DFT results

Task: estimate the HSE06 result for trigonal Al4Ga12AsN13P2 [No. 156] (middle impurity pair) (remark: doubtful: it includes the strain energy of another functional's geometry).
Answer: interaction energy of the pair (negative for attraction) -1.752 eV

Q: What does PBEsol give for rhombohedral Zn8BeTe9 [No. 160] (two solute atoms far from each other)?
A: The interaction energy of the pair (negative for attraction) is -0.049 eV.

Q: What does GFN1-xTB (tight binding) give for triclinic Sn7GaSi6Ge10 [No. 1] (middle impurity pair) (remark: doubtful: it includes the strain energy of another functional's geometry)?
A: The interaction energy of the pair (negative for attraction) is 0.241 eV.

Task: estimate the r2SCAN result for triclinic In7ZrS8 [No. 1] (middle impurity pair) (remark: doubtful: the reference from which the result counts may be unsound).
Answer: interaction energy of the pair (negative for attraction) -0.963 eV

Task: estimate the r2SCAN result for orthorhombic Pb5HfO8 [No. 66] (close dopant pair).
Answer: interaction energy of the pair (negative for attraction) -0.412 eV

Task: estimate the HSE06 result for monoclinic Cu2Ru6Ti7Ta [No. 12] (two solute atoms far from each other) (remark: doubtful: it includes the strain energy of another functional's geometry).
Answer: interaction energy of the pair (negative for attraction) 0.169 eV

Task: estimate the r²SCAN+rVV10 result for monoclinic PtNi5Co2Fe8 [No. 12] (two solute atoms far from each other) (remark: doubtful: it includes the strain energy of another functional's geometry).
Answer: interaction energy of the pair (negative for attraction) -0.018 eV

Task: estimate the optB88-vdW result for Ga5SiP2As3Sb [P1] (close pair) (remark: doubtful: it includes the strain energy of another functional's geometry).
Answer: interaction energy of the pair (negative for attraction) 0.026 eV